1. CrCo4SbO8 in C2/m, no. 12: DFT (r2SCAN) largest spin moment on one atom 2.850 μB
2. CrWRuN3 in P3m1, no. 156: DFT (r2SCAN) (remark: doubtful: the cells may be in different spin or electronic states, so their differences needn't come from the stated change) density 10.88 g/cm³, mean distance to the nearest neighbour 2.059 Å, lattice constant a 2.806 Å, lattice constant c 8.483 Å